First-principles data

Compound, Symmetry, System, Theory, Remark, ΔE_f [eV]
V16SiC4, C2/m, "neutral V vacancy (site 3 of 6), 42-atom cell, from the pure elements", r2SCAN meta-GGA, -, 1.94
PtTeSe4, -, "neutral Pt-on-Se antisite (next to 2 Pt and 1 Te) in a sheet, 36-atom cell, from the pure elements", r²SCAN+rVV10, doubtful: it includes the strain energy of another functional's geometry, 1.68
CaBi, "P4/mmm, tetragonal", "neutral Bi vacancy defect, 32-atom cell, Bi-rich growth conditions", r²SCAN+D3(BJ)-ATM+SOC, doubtful: it includes the strain energy of another functional's geometry, 1.05
ordered Hg0.875Zn0.125Te, "Amm2, orthorhombic", "neutral Te vacancy defect (site 4 of 5), 32-atom cell, chemical potentials of the pure elements", DFT (PBEsol), -, 1.57
Ce5Si3, "I4/mcm, tetragonal", "neutral Si vacancy defect (9-fold site), 32-atom cell, Ce-rich growth conditions", PET-OMat-S (machine-learned potential), -, 0.77
Ge7S2SeTe4, "Cm, monoclinic", "neutral S vacancy defect (site 1 of 2), 42-atom cell, chemical potentials of the pure elements", r2SCAN meta-GGA, doubtful: it includes the strain energy of another functional's geometry, 1.82
Sn2GeSiO8, "P2/m, monoclinic", "neutral Ge vacancy defect, 48-atom cell, chemical potentials of the pure elements", r2SCAN meta-GGA, doubtful: it includes the strain energy of another functional's geometry, 12.44
PdIn6, P4/mmm, "neutral In vacancy (site 1 of 3), 28-atom cell, Pd-rich", HSE06 hybrid DFT, doubtful: it includes the strain energy of another functional's geometry, 0.00